PET-OMat-S (machine-learned potential) gives YbGd2In3 (space group P-3m1) (remark: doubtful: the cell and its end members may not have kept one structure) a formation energy referenced to the Pm3̄m phases of YbIn and GdIn of -0.328 meV atom⁻¹.